DFT results

crystal & symmetry & system & method & result \\
\hline
BiAgF$_{4}$ & Pmn2$_{1}$ & - & GGA-PBEsol & theoretical lowest direct bandgap 2.120 eV \\
GeZrO$_{3}$ & R3m & - & HSE & theoretical lowest direct bandgap 4.755 eV; shear modulus (VRH average) 44.16 GPa; Hill-averaged Young's modulus 118.0 GPa; stiffness matrix element C11 246.9 GPa; stiffness matrix element C12 142.6 GPa; stiffness matrix element C13 78.30 GPa \\
Sr$_{5}$S$_{4}$Se & C2/m & - & vdW-DF2 & theoretical lowest direct bandgap 2.882 eV \\
TiKRbCl$_{6}$ & I$\bar{4}$ & using the RbKZrCl$_{6}$ cell parameters & HSE & theoretical lowest direct bandgap 3.693 eV \\